DFT results

RbAlSi [P63/mmc] by DFT-LDA -> second-order elastic constant C33 48.73 GPa, second-order elastic constant C44 14.13 GPa, Poisson's ratio from the Hill-averaged bulk and shear moduli 0.224, polycrystalline longitudinal elastic wave velocity v_l 5.048 km s⁻¹, polycrystalline shear wave velocity 3.010 km s⁻¹, elastic Debye temperature θ_D 324.3 K
orthorhombic SrO4I2 [Ccce, no. 68] by rVV10 -> minimum optical phonon frequency ω_min at the Γ point (imaginary modes negative) 33.82 cm-1
cubic YScAl4 [F-43m, no. 216] by r²SCAN+D3(BJ) -> volume per atom 18.8 Å3/atom
In2Al3P5 [I-4m2], on the lattice of In2Al3As5 by revPBE0 -> calculated VBM–CBM gap 2.78 eV